{"compound": "aqueous cleavage of the Si-N bond of Si(OSi(OH)3)(OH)2-NHSiH3 (a cluster model of nitride with silica on it) by HF2⁻ with NH4⁺", "system": "associative mechanism, 3 additional explicit waters, preformed etchant complex at 1 mol/L", "method": "ωB97M-V/C-PCM//B3LYP-D4", "remark": "this method missed its lab check; the change with temperature is unreliable; ωB97M-V's Si-N barriers are far below those from measured etch rates", "log10 of the Eyring rate constant per bond (s⁻¹) at 80 °C and 1 M preassociated etchant": 3.8}
{"compound": "clean Ag(111)", "system": "ordered monolayer of the sulfonic acid C10H5F17O3S (R-SO3H → RSO3* + ½ H2, R = 1H,1H,2H,2H-perfluorodecyl), grafting density 2.32 molecules/nm², 1 per simulation cell", "method": "r²SCAN+rVV10 on rev-vdW-DF2 geometries", "remark": "not checked against measurements", "per-molecule reaction energy ΔEr (from the uncoated surface and gaseous reactant, ΔEr < 0 favorable) [eV]": -1.83, "φ (uncoated substrate) [eV]": 4.53}
{"compound": "bare tetragonal SrTiO3(001), TiO2-ended", "system": "etch step CCl4(g) → CCl3 (on 2 Ti) + Cl (on 1 Ti), where the CCl3 is held only through its Cl, with no bond from its C to the surface (CCl4 breaking its C-Cl bond), 1.21 nm² cell", "method": "HSE06-D3(BJ)//r²SCAN+rVV10", "remark": "not checked against measurements; a spin crossing wasn't calculated; its electronic state is in doubt; the saddle may be that of another motion", "energy barrier from the adsorbed state [eV]": 1.76, "transition-state energy relative to the separated reactants [eV]": 0.94, "reverse activation energy [eV]": 0.11, "maximum energy climb along the reaction path, from any state to a later one [eV]": 1.76}
{"compound": "otherwise clean GaAs(111)A-(2×2)", "system": "reaction PH3(g) + CH3* → PH2* + CH4(g) (exchange with a surface group; the molecule's H atom bonds to the surface group's C atom, and the rest of the molecule stays on the surface) at a surface Ga atom, adjacent As-H group, surface supercell of 1.66 nm²", "method": "RPBE//r²SCAN+rVV10", "remark": "not checked against measurements", "energy barrier measured from the adsorbed state [eV]": 1.18, "transition-state energy relative to the separated reactants [eV]": 1.07, "reverse barrier from the adsorbed products [eV]": 1.69}
{"compound": "alpha-quartz SiO2", "space_group": "P3221", "system": "Al on Si's site next to Sn on Si's site, net spin 2 μB at charge +1 and 1 μB at charge 0, in a metastable form at charge 0", "method": "HISS", "remark": "such values missed their lab check", "effective phonon energy ħΩ in charge state +1, along the +1/0 configuration coordinate [meV]": 28, "relaxation energy in charge state 0, from the equilibrium geometry of charge state +1 [eV]": 1.75, "mean number of phonons emitted (Huang–Rhys factor) on relaxing in charge state 0 from the charge +1 geometry": 44, "effective phonon energy ħΩ in charge state 0, along the +1/0 configuration coordinate [meV]": 35, "free-to-bound emission linewidth at 0 K (electron capture in charge state +1) [eV]": 0.69}
{"compound": "all-amorphous Al2O3-on-In3GaZn2O8 stack", "system": "added N atom (bonded to 4 In at 2.09 to 2.17 Å; 6.8 Å into the amorphous In3GaZn2O8 from the interface) at an O vacancy with added N (charge -1; 6.8 Å into the amorphous In3GaZn2O8 from the interface) in a stack", "method": "PBEsol ΔSCF on HSE06 geometries", "remark": "atoms' shifts narrowly missed their lab check; one small model of the interface; includes a wider rearrangement of the stack", "N 1s core-level binding energy referenced to the a-In3GaZn2O8 VBM (calibrated against one experimental line) [eV]": 394.92}
{"compound": "silicon vacancy (V_Si) in the vicinity of the Si(001)-Si4O5N2 interface", "system": "2.1 Å into the Si from interface 1, Si coordination 4", "method": "r²SCAN", "remark": "one site in one model; shallow levels aren't counted; a nearby site is lower; a lower state of another sort isn't counted; a broken-symmetry spin state", "stable charge state at the Si VBM [e]": 0.00, "stable charge state at the Si CBM [e]": -1}
{"compound": "amorphous Ga2O3", "system": "Ga atom (bonded to 4 O; 3.68 Å from the defect) at interstitial H (charge -1; as H on metal; nearest metals Ga at 1.6 Å, Ga at 1.8 Å, Ga at 2.8 Å, Ga at 2.8 Å and Ga at 3.0 Å)", "method": "r²SCAN", "remark": "not checked against measurements; a learned potential made the glass; usually not the lowest form at this charge; includes a lasting rearrangement of the glass; without the cell's charged background, about 0.2 eV higher per unit of positive charge; with the core hole its sign may differ", "initial-state contribution to the Ga 1s binding energy shift from the average over Ga atoms in the defect-free film [eV]": -0.10, "initial-state Ga 1s core-level shift (CLS) from the same atom's binding energy in the pristine structure [eV]": 0.11}
{"compound": "HfZrO4", "space_group": "Pc", "system": "yttrium–vacancy complex (Y_Zr–Vac_O), polar orthorhombic phase, Hf and Zr in alternate (001) planes, charge +2, spin 1/2, on the O site with 1 Hf and 2 Zr at a mean 2.11 Å, about C1 symmetry, nucleus: O with 2 Hf at 2.03 to 2.19 Å and 1 Zr at 2.15 Å, 4.97 Å from the atom with the most spin", "method": "PBEsol on HSE06 geometries", "Fermi contact hyperfine coupling a_iso of ¹⁷O [MHz]": -3.21, "electron–nuclear dipolar coupling constant T for ¹⁷O (A∥ = A_iso + 2T) [MHz]": -7.18, "CQ(¹⁷O) [MHz]": 1.36, "net spin within the atom's Voronoi cell [electrons]": 0.045}
{"compound": "SnO2(110) (rutile, initially clean) following 1:2 O-to-F exchange of 4.7 O/nm²", "system": "in-plane supercell area: 1.29 nm2", "method": "r²SCAN+rVV10", "remark": "sensitive to the slab's thickness", "average Bader charge, before surface modification, on surface Sn atoms that receive 1 added F [e]": 2.53, "Q_Bader (mean, after modification) of surface Sn bonded to 1 added F [e]": 2.65, "mean interatomic distance, prior to modification, along the Sn–O back bonds that stay intact, for surface Sn binding 1 added F [Å]": 2.035, "mean bond distance from surface Sn carrying 1 added F to its back-bonded O neighbours, intact bonds, after modification [Å]": 2.090}
{"compound": "GaN", "space_group": "P6_3mc", "system": "Ga PKA, wz, primary knock-on atom with 4 N neighbours, 192 atoms, T = 0 K, launched along [-0.7 1 -0.3 0.12], 50° off a bond, passing 0.8 Å from the Ga atom 3.1 Å downrange, one run at E_PKA = 35.7 eV", "method": "HSE06 on r²SCAN geometries", "remark": "not checked against measurements", "stored energy of the relaxed damage [eV]": 11.77}
{"compound": "amorphous Si3N4 at surface coverages of 4.3 nm⁻² for NH2 and 4.3 nm⁻² for NH", "system": "band of the Si-N stretch of NH2 bonded to Si (mixed with the motion of the slab's own bonds; 4 modes per cell) at the reacting site before the step N-H* + HfCl4 → N-HfCl3* + HCl, slab model with a cell area of 1.2 nm²", "method": "r²SCAN+rVV10", "remark": "not checked against measurements; one small patch, and a learned potential made the glass", "surface-normal component of the infrared intensity per cell [km/mol]": 46}